Calculated properties

r²SCAN gives La3Ir4Sn13 (space group Pm-3n) a density ρ of 9.57 g/cm³.
r²SCAN predicts that Dy2O2S (space group P-3m1, trigonal) has a S quadrupolar coupling constant C_Q (absolute value) of 2.74 MHz and a highest nuclear quadrupole resonance frequency of sulfur of 1.37 MHz.